Simulation summary

1. Ga-Zn-O in the amorphous phase (Ga:Zn at. ratio 1:1), Zn atom (bonded to 4 O; 3.71 Å from the defect) at an O vacancy with one H 2.2 Å away (charge -1; as H on metal; the missing O was bonded to 1 Ga and 3 Zn; the metals nearest to the vacant site are Zn at 1.5 Å, Zn at 1.9 Å, Zn at 2.1 Å, Ga at 2.3 Å and Ga at 3.4 Å): DFT-r2SCAN (remark: not checked against measurements; a learned potential made the glass; the structure isn't a minimum in HSE06; metals trap two of the electrons; without the cell's charged background, about 0.2 eV higher per unit of positive charge; with the core hole its sign may differ) Zn 1s XPS binding energy shift (initial-state approximation) referenced to the mean of all Zn sites in the defect-free film 0.13 eV, initial-state chemical shift of the Zn 1s XPS binding energy from the same atom's defect-free value -0.07 eV
2. amorphous In-Zn oxide (In:Zn = 1:3), Zn atom (bonded to 3 O; to 4 O without the defect; 2.89 Å from the defect) at an O vacancy with one H 3.9 Å away (charge -1; as H on metal; the missing O was bonded to 1 In and 3 Zn; the metals nearest to the vacant site are Zn at 1.5 Å, Zn at 1.7 Å, Zn at 1.8 Å, Zn at 2.6 Å and Zn at 2.9 Å): DFT-r2SCAN (remark: not checked against measurements; a learned potential made the glass; metals trap two of the electrons, and in HSE06 such forms are almost never as stable as charge +1; without the cell's charged background, about 0.2 eV higher per unit of positive charge; with the core hole its sign may differ) Zn 1s XPS binding energy shift (initial-state approximation) referenced to the mean of all Zn sites in the defect-free film 0.60 eV, initial-state chemical shift of the Zn 1s XPS binding energy from the same atom's defect-free value 0.35 eV
3. a-In–Ga–Zn–O with cation ratio In:Ga:Zn = 1:3:6, Zn atom (bonded to 4 O; 2.78 Å from the defect) at interstitial H (charge -1; as a hydroxyl; nearest metals Ga at 2.3 Å, Zn at 2.3 Å, Zn at 2.6 Å, Zn at 2.7 Å and Zn at 2.8 Å): DFT-r2SCAN (remark: not checked against measurements; a learned potential made the glass; metals trap two of the electrons, and in HSE06 such forms are almost never as stable as charge +1; without the cell's charged background, about 0.2 eV higher per unit of positive charge; with the core hole its sign may differ) Zn 1s XPS binding energy shift (initial-state approximation) referenced to the mean of all Zn sites in the defect-free film -0.24 eV, initial-state chemical shift of the Zn 1s XPS binding energy from the same atom's defect-free value -0.16 eV
4. Ga-Zn-O in the amorphous phase (Ga:Zn at. ratio 1:2), Zn atom (bonded to 4 O; 3.65 Å from the defect) at an O vacancy (charge +2; the missing O was bonded to 1 Ga and 2 Zn; nearest metals Ga at 1.9 Å, Zn at 2.6 Å, Zn at 3.0 Å, Ga at 3.0 Å and Zn at 3.6 Å): DFT-r2SCAN (remark: not checked against measurements; a learned potential made the glass; without the cell's charged background, about 0.2 eV higher per unit of positive charge; with the core hole its sign may differ) Zn 1s XPS binding energy shift (initial-state approximation) referenced to the mean of all Zn sites in the defect-free film -0.37 eV, initial-state chemical shift of the Zn 1s XPS binding energy from the same atom's defect-free value -0.29 eV
5. In-Zn-O in the amorphous phase (In:Zn at. ratio 1:5), Zn atom (bonded to 4 O; 2.62 Å from the defect) at interstitial H (charge +1; as a hydroxyl; nearest metals Zn at 2.4 Å, Zn at 2.5 Å, Zn at 2.5 Å, Zn at 2.6 Å and In at 2.7 Å): DFT-r2SCAN (remark: not checked against measurements; a learned potential made the glass; without the cell's charged background, about 0.2 eV higher per unit of positive charge; with the core hole its sign may differ) Zn 1s XPS binding energy shift (initial-state approximation) referenced to the mean of all Zn sites in the defect-free film 0.08 eV, initial-state chemical shift of the Zn 1s XPS binding energy from the same atom's defect-free value 0.10 eV
6. Ga-Zn-O in the amorphous phase (Ga:Zn at. ratio 1:5), Zn atom (neighbours O at 1.88, 1.89 and 1.93 Å; nearest metal Zn at 2.64 Å; 2.19 Å from the defect) at an O vacancy (charge +2; the missing O was bonded to 1 Ga and 2 Zn; nearest metals Zn at 2.2 Å, Zn at 2.3 Å, Ga at 2.7 Å, Ga at 3.1 Å and Zn at 3.3 Å): DFT-r2SCAN (remark: not checked against measurements; a learned potential made the glass; includes a lasting rearrangement of the glass; without the cell's charged background, about 0.2 eV higher per unit of positive charge; with the core hole its sign may differ) Zn 1s XPS binding energy shift (initial-state approximation) referenced to the mean of all Zn sites in the defect-free film 1.03 eV, initial-state chemical shift of the Zn 1s XPS binding energy from the same atom's defect-free value 1.21 eV
7. Ga-Zn-O in the amorphous phase (Ga:Zn at. ratio 2:1), Zn atom (bonded to 4 O; 2.54 Å from the defect) at interstitial H (charge +1; as a hydroxyl; nearest metals Zn at 2.4 Å, Zn at 2.5 Å, Ga at 2.6 Å, Zn at 2.7 Å and Ga at 3.0 Å): DFT-r2SCAN (remark: not checked against measurements; a learned potential made the glass; includes a lasting rearrangement of the glass; without the cell's charged background, about 0.2 eV higher per unit of positive charge; with the core hole its sign may differ) Zn 1s XPS binding energy shift (initial-state approximation) referenced to the mean of all Zn sites in the defect-free film -0.16 eV, initial-state chemical shift of the Zn 1s XPS binding energy from the same atom's defect-free value -0.02 eV